Q: What does r2SCAN give for tetragonal Au4 Mg2 Y1 Zr1 (space group P4/mmm)?
A: The ε1 at 633 nm is -4.6 and the imaginary permittivity ε″ at 633 nm is 9.2.